We ran transition-state theory on r²SCAN+rVV10 on the reaction Si-N + NH3 → Si-NH2 + H-N of one molecule with one Si-N bond in a-Si3N4 (one typical bond, r = 1.74 Å, θ(Si–N–Si) = 109°/130° to it, nearest neighbors of attacked Si: 4 N, of leaving N: 3 Si) (remark: not checked against measurements; a learned potential made the glass; other bonds change too; may be several orders of magnitude too high; includes the molecule's move from another atom, where it may react more easily; the attacked bond doesn't fully break; a higher saddle may lie on the way; no tunnelling or back reaction) and found that its intrinsic rate constant at 25 °C with the molecule in place at the bond (log10 of the value in s⁻¹) is -8.0.
When inward diffusion of O at the Si-terminated C54-TiSi2(111) surface (axes a < b < c, 1.5 O atoms/nm², from its most stable site on the surface to that up to 2.15 Å deep) is calculated with BEEF-vdW + harmonic transition-state theory on rescaled rev-vdW-DF2 geometries and vibrations (remark: not checked against measurements; the clean surface is partly reconstructed), the log₁₀ k (T = 200 °C, k in s⁻¹) is -9.1, the log₁₀ k (T = 300 °C, k in s⁻¹) is -5.3 and the log₁₀ k (T = 400 °C, k in s⁻¹) is -2.6.
We ran RPBE + harmonic transition-state theory on rescaled rev-vdW-DF2 geometries and vibrations on fluorine outdiffusion at the rhodium (111) surface (1.8 F atoms/nm², from its most stable site 2.15 to 4.3 Å deep to that on the surface) (remark: not checked against measurements; metastable, as a structure with a displaced host atom lies lower; a lower minimum on the inner side makes the barrier from there higher; the saddle leads to a state with a displaced host atom) and found that its log₁₀ k (T = 200 °C, k in s⁻¹) is -2.2, its log₁₀ k (T = 300 °C, k in s⁻¹) is 0.4 and its log₁₀ k (T = 400 °C, k in s⁻¹) is 2.3.
When outward diffusion of N at the W(110) surface (the most weakly bound atom of an adsorbed layer of 5.3 N atoms/nm² (3 per cell), with the others left on the surface, from its most stable site up to 2.15 Å deep to that on the surface) is calculated with RPBE + harmonic transition-state theory on rescaled rev-vdW-DF2 geometries and vibrations (remark: not checked against measurements), the log₁₀ k (T = 200 °C, k in s⁻¹) is 5.1, the log₁₀ k (T = 300 °C, k in s⁻¹) is 6.4 and the log₁₀ k (T = 400 °C, k in s⁻¹) is 7.4.
When the gas-phase reaction Hf(CH3O)(MeCp)2(CH3) → Hf(cyclo[C(CH2)CHCHCHCH])(MeCp)(CH3) + CH3OH is calculated with transition-state theory on r²SCAN-D4//PBE0-D3(BJ) with Lindemann falloff (remark: the same calculation in ωB97M-V missed its lab check on main-group rates; the saddle lies below the separated products), the base-10 logarithm of the reaction rate constant in s⁻¹ at 300 °C in N2 at 100 Pa is -5.2.
We ran transition-state theory on ωB97M-V//PBE0-D3(BJ) with Lindemann falloff on the gas-phase reaction (CH3)2NNH2 → CH3NCH2 + NH3 (remark: this method missed its lab check on main-group rates) and found that its base-10 logarithm of the reaction rate constant in s⁻¹ at 300 °C in N2 at 100 Pa is -13.6.
When the gas-phase reaction Al(CH3CH(CH2)CH3)2(MeCp) → AlH(CH3CH(CH2)CH3)(MeCp) + CH3C(CH2)CH3 is calculated with transition-state theory on ωB97M-V//PBE0-D3(BJ) with Lindemann falloff (remark: this method missed its lab check on main-group rates), the base-10 logarithm of the reaction rate constant in s⁻¹ at 300 °C in N2 at 100 Pa is -0.1.
We ran RPBE + harmonic transition-state theory on rescaled rev-vdW-DF2 geometries and vibrations on inward diffusion of P at the Ni-terminated δ-Ni2Si(100) surface (axes b < a < c, 1.9 P atoms/nm², from its most stable site on the surface to that up to 2.15 Å deep) (remark: not checked against measurements; the saddle leads to a state with a displaced host atom) and found that its log₁₀ k (T = 200 °C, k in s⁻¹) is -2.5, its log₁₀ k (T = 300 °C, k in s⁻¹) is 0.1 and its log₁₀ k (T = 400 °C, k in s⁻¹) is 2.0.